DFT results

formula	symmetry	theory	d$_{NN}$(Ce–Br) [Å]	d$_{NN}$(Pb–Br) [Å]	d$_{NN}$(Tl–Br) [Å]
trigonal TlPbCeBr$_{6}$	P$\bar{3}$1c	r2SCAN+U	2.93	3.03	3.34